First-principles data

Mg2CrO4 [Fd-3m]; DFT (r2SCAN); net spin moment 0.00 μ_B/atom
CrSb2O4 [P42/mbc]; DFT (r2SCAN); net spin moment 0.00 μ_B/atom